DFT results

According to r²SCAN, Ca2Zn2In (space group Cmmm) has a maximum ρλ over the transport axes of 31.9 ×10⁻¹⁶ Ω m².
According to r²SCAN, La3Pt8Ge (space group R3m) has a real part ε_1 of the complex permittivity for 633 nm light of 7.6 and an ε″(633 nm) of 23.
According to r²SCAN, LaNb3O9 (space group C2/m) has an electric field gradient (EFG) V_zz at lanthanum nuclei of -3.35 ×10²¹ V/m², an EFG asymmetry parameter η at the La site of 0.57, an absolute value of the nuclear quadrupole coupling constant of lanthanum of 16.7 MHz and a highest ν_NQR(La) of 3.46 MHz.
At the HSE level, C8H20N2O4 (space group P-1) shows a calculated E_g^dir of 5.49 eV and a calculated E_gap with SO coupling of 5.48 eV.
According to r²SCAN, Nb6PtGa (space group Pm-3) has a magnetization of 0.085 T and a Fermi-level spin polarization of 18 %.
According to r²SCAN, LaInGe2 (space group P42mc) has an unscreened Drude ħω_p of 2.74 eV, a minimum principal-axis bare plasma energy ħω_p,min of 1.46 eV, a lowest plasmon energy of 13.23 eV, a solar absorptance α_s (opaque) of 42 %, a fraction of daylight transmitted by a 10-nm-thick film of 19 % and a spectral extent of optical hyperbolicity of 0.00 eV.
At the r²SCAN level, BaCu3InS4 (space group Ama2) shows a mean Bader effective charge Q_B of Ba of 1.49 e, a mean Bader effective charge Q_B of Cu of 0.44 e, a mean Bader effective charge Q_B of In of 1.31 e and a mean Bader effective charge Q_B of S of -1.03 e.
At the r²SCAN+rVV10 level, BaLaCuS3 (space group Cmcm) shows a Pugh's ratio B/G of 2.52, a longitudinal acoustic velocity of 4.10 km s⁻¹, a shear sound velocity of 2.09 km s⁻¹, a mean sound velocity v_m of 2.34 km s⁻¹, a θ_Debye of 239 K and a minimum lattice thermal conductivity of 0.54 W/(m·K).
At the r²SCAN level, Sr2Rh2Zn (space group Immm) shows a volume-normalised absorption cross-section of a small spherical particle in water over 400–700 nm of 19 μm²/μm³ and a volume-normalised absorption cross-section of a small spherical particle in water over 700–1350 nm of 7.0 μm²/μm³.
According to r²SCAN+rVV10, Sr4AuBi2 (space group R-3m) has a stiffness coefficient c11 of 54.8 GPa, a stiffness coefficient c12 of 21.2 GPa, a stiffness coefficient c13 of 21.4 GPa, a stiffness coefficient c33 of 55.7 GPa, a stiffness coefficient c44 of 18.3 GPa and a stiffness coefficient c14 of 3.4 GPa.
At the r²SCAN level, CuCr4VSe8 (space group F-43m) shows an electric field gradient (EFG) V_zz at copper nuclei of 0.00 ×10²¹ V/m², an electric field gradient (EFG) V_zz at chromium nuclei of -0.73 ×10²¹ V/m², an EFG asymmetry parameter η at the Cr site of 0.00, an absolute value of the nuclear quadrupole coupling constant of chromium of 2.66 MHz, a highest ν_NQR(Cr) of 1.33 MHz and an electric field gradient (EFG) V_zz at vanadium nuclei of 0.00 ×10²¹ V/m².
At the r²SCAN level, vanadium monosulfide (VS) (space group P63/mmc) shows an absolute value of the nuclear quadrupole coupling constant of sulfur of 1.20 MHz and a highest ν_NQR(S) of 0.643 MHz.
At the r²SCAN level, Ba2Mg4GaSi3 (space group P-4m2) shows a maximum ρλ over the transport axes of 116 ×10⁻¹⁶ Ω m².
According to r²SCAN+rVV10, C16H38I2N4O2 (space group P-1) has a calculated energy band gap of 3.95 eV.
At the r²SCAN+U level, LaCrUO6 (space group P-31c) shows an absolute value of the nuclear quadrupole coupling constant of chromium of 1.58 MHz, a highest ν_NQR(Cr) of 0.790 MHz, an electric field gradient (EFG) V_zz at oxygen nuclei of 2.99 ×10²¹ V/m², an EFG asymmetry parameter η at the O site of 0.75, an absolute value of the nuclear quadrupole coupling constant of oxygen of 1.85 MHz and a highest ν_NQR(O) of 0.510 MHz.
At the r²SCAN level, LiLa2Pt4Ge3 (space group P-4m2) shows an imaginary part of the dielectric constant due to interband transitions at 0.5 eV of 58, an imaginary part of the dielectric constant due to interband transitions at 0.75 eV of 52, an imaginary part of the dielectric constant due to interband transitions at 1 eV of 26, an imaginary part of the dielectric constant due to interband transitions at 1.25 eV of 21, an imaginary part of the dielectric constant due to interband transitions at 1.5 eV of 19 and an imaginary part of the dielectric constant due to interband transitions at 2 eV of 12.
At the r²SCAN level, ordered Nb3In0.25Ga0.75 (space group Pmmm) shows a calculated energy band gap of 0.00 eV.
According to r²SCAN, La3IrSn (space group Pnma) has a Sn 5s orbital occupancy per atom of 1.4, a band center ε_5s − E_F of occupied Sn states of -6.88 eV, a Sn 5p orbital occupancy per atom of 3.0 and a band center ε_5p − E_F of occupied Sn states of -1.43 eV.
According to r²SCAN, TiNiSi-type LaPdSn has a mean Bader effective charge Q_B of La of 1.49 e, a mean Bader effective charge Q_B of Pd of -1.06 e and a mean Bader effective charge Q_B of Sn of -0.43 e.
At the r²SCAN+rVV10 shifted to the HSE06 gap level, C14H10CuN6O4 (space group Cc) shows an energy at which direct absorption first reaches 1 per micrometre of 3.91 eV, a calculated blueshift of the absorption onset from the bandgap of 0.00 eV, an energy at which direct absorption first reaches 10 per micrometre of 3.95 eV, a linear absorption coefficient (direct transitions, 589 nm) of 0.00 per μm and an ideal solar cell efficiency η (thickness L = 0.5 μm, direct absorption) of 0.1 %.
According to r²SCAN, La2ZnSe4 (space group P21/m) has a bandgap (r2SCAN, SOC not included) of 0.63 eV. Measurements on La2ZnSe4 (phase not stated) find a band gap of 1.86 eV.
At the r²SCAN level, Ag3F2 (space group I4/mmm) shows an average volume per atom of 14.0 A^3/atom.
At the r²SCAN+rVV10 shifted to the HSE06 gap level, C16H32CuN14O6 (space group P-1) shows a zero-frequency electronic refractive index of 1.64, an optical permittivity ε_opt of 2.69, a refractive index n (λ = 589 nm) of 1.66, a double refraction at long wavelengths of 0.229, a 589 nm birefringence of 0.250 and a ν_d of 40.
At the r²SCAN+rVV10 level, KHgIBr2 (space group P21/m) shows a closest Hg–Br contact distance of 2.58 Å, a closest Hg–I contact distance of 2.70 Å and a closest K–Br contact distance of 3.29 Å.